Simulation summary

With PBEsol+D3(BJ), we obtain for ordered Al<sub>0.75</sub>Ga<sub>0.25</sub>P (P-43m, no. 215) an energy relative to the composition-weighted average of GaP and AlP in their F-43m forms of 2.129 meV atom⁻¹.